DFT (r2SCAN) gives an O atom (bonded to 1 In, 1 Ga and 2 Zn; 3.58 Å from the defect) at an O vacancy (charge 0; the missing O was bonded to 1 In, 1 Ga and 2 Zn; nearest metals Ga at 1.7 Å, In at 1.8 Å, Zn at 2.5 Å, Zn at 2.6 Å and Ga at 3.4 Å) in a-InGaZnO₄ (cooling rate 270 K/ps) (remark: such values missed their lab check; a learned potential made the glass) a quadrupole coupling C_Q of ¹⁷O of -1.62 MHz and a field-gradient asymmetry η of 0.48.